Computed values

Q: What does r²SCAN (VASP) give for Tl on Ge's site at the coherent twin boundary on (111) in Ge in Fd-3m (charge -1)?
A: The net atomic charge of Tl from Bader analysis, site nearest the fault plane is 0.0 e, the closest thallium–germanium contact at the position nearest the plane of the fault is 2.588 angstrom, the Tl off-site displacement (site nearest the fault plane) is 0.02 angstrom, the QTAIM charge of Tl at a site remote from the fault is 0.0 e, the minimum Tl–Ge distance far from the fault plane is 2.583 angstrom and the off-center displacement of Tl far from the fault is 0.00 angstrom.

Q: What does r2SCAN give for Tl interstitial in a-InGaZnO4 (charge +3, mean over cells' lowest sites) (remark: a learned potential made the glass)?
A: The Tl Bader charge is 1.58 e and the total magnetization is 0 Bohr magnetons.

Q: What does r2SCAN give for an extra Tl atom in hydrogenated amorphous silicon nitride (SiN:H) with 20% H (charge +1, mean over cells) (remark: the glass is a bond-switching model)?
A: The Bader charge on the thallium (Tl) atom at the migration transition state is 0.64 e, the total spin moment at the transition state (TS) of the hop is 0 Bohr magnetons, the nearest-neighbour distance of Tl at the migration saddle point is 2.24 angstrom and the elastic strain energy of the glass network at the migration transition state is 1.46 eV.